DFT results

According to DFT (r2SCAN), interstitial B at the Σ3 (112)[1-10] symmetric tilt grain boundary in fluorite CoSi2 (one solute atom per 1.04 nm²) (remark: not checked against measurements; the fracture surfaces are metastable) has a Rice-Wang change in the work of separation per solute atom (negative if embrittling) (solute at its most stable site on either fracture surface) of -0.58 eV, a change in the work of separation per area (solute at its most stable site on either fracture surface) of -0.09 J/m² and a free-surface segregation energy from an interstitial site in bulk CoSi2 (negative if bound) (solute at its most stable site on either fracture surface) of -2.08 eV.

According to DFT (PBEsol), the interfacial hydrogen interstitial in coincidence-matched Al3Sc(111)/Ti(0001) (one solute atom per 0.87 nm², matched at 1:4 surface cells, rotated by 0°, Ti strained by -1.6% and -1.6%) (remark: the same calculation in r2SCAN missed its lab check; an idealized interface, with no sites tried inside the Ti; the conductor would break within itself first) has a Rice-Wang change in the work of separation per solute atom (negative if embrittling) (solute on the Al3Sc fracture surface) of 0.24 eV.

According to RPBE, Mn substituting for Al at the Σ5 (210)[001] symmetric tilt grain boundary in L12 Al3Sc (one solute atom per 1.12 nm²) (remark: not checked against measurements) has a Rice-Wang change in the work of separation per solute atom (negative if embrittling) (solute at its most stable site on either fracture surface) of 0.60 eV.

According to DFT (r2SCAN), Cl substituting for Ti at the coincidence interface of C54 TiSi2(001) with Si-terminated 3C-SiC(111) (one solute atom per 0.59 nm², matched at 3:7 surface cells, rotated by 10.7°, SiC strained by 1.6% and 1%, with a the shortest axis and c the longest) (remark: this method missed its lab check; an idealized interface, with no sites tried inside the SiC; the two sides sheared, so it depends on the coverage) has a Rice-Wang change in the work of separation per solute atom (negative if embrittling) (solute on the TiSi2 fracture surface) of -2.39 eV and a change in the work of separation per area (solute on the TiSi2 fracture surface) of -0.65 J/m².

According to DFT (PBEsol), interstitial N at the (103)[010] symmetric tilt grain boundary in C11b MoSi2 (one solute atom per 0.99 nm²) (remark: not checked against measurements) has a Rice-Wang change in the work of separation per solute atom (negative if embrittling) (solute left where the cleavage finds it) of -2.64 eV.

According to DFT (PBEsol), interstitial F at the coincidence interface of B20 CoSi(001) with O-terminated α-quartz SiO2(0001) (one solute atom per 1.54 nm², matched at 8:7 surface cells, rotated by 0°, SiO2 strained by 2.9% and 1.8%) (remark: the same calculation in r2SCAN missed its lab check; an idealized interface, with no sites tried inside the SiO2; the partner has distorted; the host has moments that may be an artifact; the interface was relaxed in a higher electronic state; the conductor would break within itself first; the fracture surfaces are metastable; the bare oxygen-rich face may have a lower form) has a Rice-Wang change in the work of separation per solute atom (negative if embrittling) (solute on the CoSi fracture surface) of -1.25 eV.

At the DFT (r2SCAN) level, S at the coincidence interface of Mo(110) with Si-terminated 3C-SiC(111) (one solute atom per 0.84 nm², matched at 6:5 surface cells, rotated by 19.5°, SiC strained by 2.3% and 0.2%) (remark: this method missed its lab check; an idealized interface, with no sites tried inside the SiC) shows a Rice-Wang change in the work of separation per solute atom (negative if embrittling) (solute on the Mo fracture surface) of -2.69 eV and a change in the work of separation per area (solute on the Mo fracture surface) of -0.51 J/m².

According to DFT (r2SCAN), interstitial H at the coincidence interface of tetragonal WSi2(110) with Ta-terminated WC-type TaN(0001) (one solute atom per 0.71 nm², matched at 4:9 surface cells, rotated by 0.2°, TaN strained by 3.1% and 2.3%) (remark: this method missed its lab check; an idealized interface, with no sites tried inside the TaN; the host has moments that may be an artifact; the conductor would break within itself first) has a Rice-Wang change in the work of separation per solute atom (negative if embrittling) (solute on the WSi2 fracture surface) of -0.59 eV and a change in the work of separation per area (solute on the WSi2 fracture surface) of -0.13 J/m².